{"formula": "Ir2MnAl", "sg": "Cmcm", "xc": "r2SCAN with spin-orbit coupling in second variation", "orbital moment m_L of the most magnetic atom calculated with r²SCAN [Bohr magnetons]": 0.063}
{"formula": "Ba2PtTe2", "sg": "Ibam", "xc": "GGA-PBE", "total magnetic moment per atom [Bohr magnetons per atom]": 0.0}